Computed values

1. alpha-Al2O3 (space group R-3c), Zn on Al's site next to interstitial H, in its lowest form at each charge: r²SCAN (remark: not checked against measurements) relaxation volume (charge 0) 7.3 Å³, slope of the formation energy with tensile biaxial strain in the (001) plane (charge 0) -201 meV/%, slope of the formation energy with tensile strain under uniaxial stress along [100] (charge 0, minimum over orientations) -109 meV/%, slope of the formation energy with tensile strain under uniaxial stress along [100] (charge 0, maximum over orientations) -49 meV/%
2. zinc oxide (ZnO) (space group #186), Al_Zn at a c-type screw threading dislocation, Burgers vector [0001], line along [0001], lowest core structure found, one defect per 10.4 Å of line: HSE06 on r2SCAN geometries (remark: not checked against measurements) most stable charge state (at the core, Fermi level at mid-gap) 1 e, most stable charge state (in the bulk, Fermi level at mid-gap) 1 e
3. RuTi (space group #221), C at a vacancy trap on the Ru sublattice: RPBE on rescaled r2SCAN geometries (remark: not checked against measurements) log10 of the vacancies per host atom needed to trap half of the C (100 °C) -12.5, log10 of the vacancies per host atom needed to trap half of the C (400 °C) -7.2, log10 of the vacancies per host atom needed to trap half of the C (800 °C) -4.7
4. non-crystalline Ga2O3, Ga atom (bonded to 4 O; 3.56 Å from the defect) at an O vacancy (charge 0; the missing O was bonded to 4 Ga; nearest metals Ga at 2.0 Å, Ga at 2.1 Å, Ga at 2.3 Å, Ga at 2.3 Å and Ga at 3.1 Å): HSE06 on r2SCAN geometries (remark: such values missed their lab check; a learned potential made the glass) quadrupole coupling C_Q of ⁷¹Ga 24.6 MHz
5. hydroxylated (101) face of α-cristobalite SiO2 with 4.9 OH nm⁻² present as single silanols, band of the C-O stretch of O bonded to C and Hf (mixed with the Hf-O stretch of O bonded to C and Hf; one mode per cell) at the reacting site after the step O-HfCl3* + tBuOH → O-HfCl2(OtBu)* + HCl (earlier: HfCl4 binds at O-H and loses Cl as HCl), 1.6 nm² cell: rev-vdW-DF2 (remark: not checked against measurements; the product may have lower forms) infrared intensity (per cell, field normal to the surface) 79 km/mol
6. 2L GaSe in the parallel AbbA BccB structure, at +4% biaxial strain, sites lettered from the bottom, anions in capitals: HSE06-D3(BJ) on r2SCAN+rVV10 geometries (remark: not checked against measurements) electrostatic potential step (vacuum above minus below) -6.8 mV
7. Pca2₁ Hf0.5Zr0.5O2 with 6.25% Sc on cation sites and 3.12% H on anion sites, stress-free, one quasi-random Hf15Zr15Sc2O62H2 cell: r2SCAN+rVV10 effective coordination number of Sc 6.9, mean bond length of Sc 2.152 Å, effective coordination number of Hf 6.8, mean bond length of Hf 2.130 Å, effective coordination number of Zr 6.7, mean bond length of Zr 2.143 Å
8. first transition state in the aqueous cleavage of the Si-H bond of SiH(OH)2-H by F⁻, 3 further explicit waters, etchant at 1 mol/L, associative path; at this point: Si-F forms: ωB97M-V/SMD//B3LYP-D4 Si-H Wiberg bond order (bond to the leaving group) 0.86, intrinsic atomic orbital charge on the central Si 1.39 e, intrinsic atomic orbital charge on the leaving H -0.22 e, Si-F Wiberg bond order (forming bond) 0.12
9. amorphous HfAl2O5, one N2 molecule, at one cell's bottleneck, in a ring of 4 Al, 1 Hf and 5 O atoms, centred 1.92 Å from the nearest atom of the undisturbed glass, closest contact N to Hf 2.29 Å, at the transition state: r2SCAN+rVV10 (remark: a learned potential made the glass; for the intact gas, which may also react with the glass) harmonic wavenumber of the guest with the glass held still (highest mode) 2300 cm-1, harmonic wavenumber of the guest with the glass held still (2nd highest mode) 460 cm-1, harmonic wavenumber of the guest with the glass held still (3rd highest mode) 450 cm-1, harmonic wavenumber of the guest with the glass held still (4th highest mode) 350 cm-1, harmonic wavenumber of the guest with the glass held still (5th highest mode) 210 cm-1
10. acid hydrolysis of the Ge-Ge bond of Ge(OH)3-GeH3 with H3O⁺ in aqueous solution (germanium cluster model), 3 further explicit waters, etchant at 1 mol/L, associative path: ωB97M-V/C-PCM//B3LYP-D4 (remark: this method missed its lab check; probably too high, as the hydronium must stay beside the bond; ωB97M-V's barriers for Ge and SiGe are far above those from measured etch rates) Gibbs energy barrier at 25 °C (largest rise from the reactants or any minimum reached first) 235.2 kJ/mol, log10 of the Eyring rate per bond in s⁻¹ (25 °C, 1 mol/L of etchant) -28.4
11. amorphous In-Zn oxide (In:Zn = 5:1), In atom (bonded to 5 O at 2.06 to 2.23 Å), defect-free, quenched sample 7: r²SCAN (remark: such values missed their lab check, which had only other elements; a learned potential made the glass) quadrupole coupling C_Q of ¹¹⁵In 182 MHz, field-gradient asymmetry η 0.19
12. amorphous In-Ga-Zn oxide (In:Ga:Zn = 2:3:1), O atom (bonded to 2 In and 1 Ga; 2.68 Å from the defect) at an O vacancy holding two H (charge 0; as two H on metals; the missing O was bonded to 2 In and 2 Ga; nearest metals Ga at 2.2 Å, In at 2.3 Å, In at 2.4 Å, Ga at 2.5 Å and In at 3.4 Å): LAK on r2SCAN geometries (remark: such values missed their lab check; a learned potential made the glass) quadrupole coupling C_Q of ¹⁷O 5.21 MHz
13. silicon carbide (SiC) (space group #186), lithium interstitial at the 90-degree C-core basal-plane Shockley partial, 4H polytype, Burgers vector 1/3⟨1-100⟩, line along ⟨11-20⟩, glide plane (0001), core structure: glide set, with the double-period reconstruction, one defect per 12.3 Å of line: dielectric-dependent r2SCAN hybrid on r2SCAN geometries (remark: the same calculation in r2SCAN missed its lab check in Si) binding energy to the dislocation (positive if they attract, charge +1) 0.88 eV
14. rhenium-doped 2H-WSe2 (P63/mmc) at a doping concentration of 2.0×10²¹ cm⁻³ (12.5% of W sites), bulk layered crystal, periodic array of neutral dopants, at the undoped r2SCAN+rVV10 lattice, site symmetry mm2, no spin-orbit coupling: HSE06 on r2SCAN+rVV10 geometries (remark: not checked against measurements; another form is close in energy, and other methods may prefer it; unreliable, as the coarse k-mesh may polarize the carriers falsely; its carriers are neither clearly free nor bound) spin splitting of the valence band edge (minority minus majority) 0.053 eV
15. wurtzite aluminum nitride, Cr at the Al position, charge +2, spin 1/2, about Cs symmetry, nucleus: Al with 4 N at 1.86 to 1.99 Å, 3.11 Å from the atom with the most spin, mean of 4 alike: r2SCAN on HSE06 geometries (remark: the isotropic part lacks core polarization) isotropic ²⁷Al hyperfine coupling a 14.9 MHz, axial ²⁷Al hyperfine coupling b (A∥ = a + 2b) 1.47 MHz
16. La,W-codoped polar orthorhombic Hf0.5Zr0.5O2 (Pca2₁) with 12.5% La and 6.25% W on the cation sites, stress-free, one quasi-random Hf13Zr13La4W2O64 cell, lowest unconstrained path found for polarization reversal in 32 formula units: r²SCAN (remark: not checked against measurements; the path passes a structure below both polar states) switching barrier 2.1 meV per formula unit